Simulation summary

Compound & System & Functional & Remark & Isotropic 91Zr hyperfine splitting constant of the atom bearing the most spin density, in the +1 charge state [MHz] \\
\hline
V_O–2H complex near the o-Hf$_{0.5}$Zr$_{0.5}$O$_{2}$(100)/a-Al$_{2}$O$_{3}$ interface & depth in a-Al$_{2}$O$_{3}$ = 0.0 Å, relative to interface 1 & HSE & one site in one model; this method missed its lab check & 0.5 \\